{"compound": "Ti substituting for Si at the (113) twin boundary in C54 TiSi2", "system": "one antisite atom per 0.72 nm², with a the shortest axis and c the longest", "method": "GGA-PBEsol", "remark": "not checked against measurements", "energy of the solute at its most stable segregation site minus that on a substitutional site in bulk TiSi2 [eV]": -1.79}